Simulation summary

At the PBEsol ΔSCF on r²SCAN+rVV10 geometries level, a C atom (in CO; bonded to O, and to C and Si of the surface) of reacted CO (turned into C2H3O (with CH3 from the slab, on Si)) on CH3-terminated α-cristobalite SiO2(101) (4.9 Si-CH3/nm²) (adsorbed at a surface density of 0.61 × 10¹⁴ per cm²) (remark: not checked against measurements; other products may be lower; less sure, as electrons probably drifted into a level that the hole pulls down) shows a C 1s core-level shift with respect to O-bound C in gaseous CO of -4.55 eV.